Computed values

- BaLa2SnTe2 (space group C2/c, #15): DFT-r2SCAN atomic volume 38 Å3/atom
- Gd3Nb4O3 (space group Pm, #6): DFT-r2SCAN atomic volume 18 Å3/atom
- Ge2Bi5 (space group P1, #1): r2SCAN+rVV10 atomic volume 33 Å3/atom
- Y2CoVN4 (space group C2/m, #12): DFT-HSE06 atomic volume 12 Å3/atom
- Bi2InO2SeSCl (space group I4mm, #107): r2SCAN+rVV10 atomic volume 20 Å3/atom
- FeGa2Sn (space group Cm, #8): DFT-r2SCAN atomic volume 21 Å3/atom
- ZnGaMoO4 (space group R3m, #160): r2SCAN+U atomic volume 11 Å3/atom
- CsSr4YAs4 (space group Cc, #9): DFT-r2SCAN atomic volume 33 Å3/atom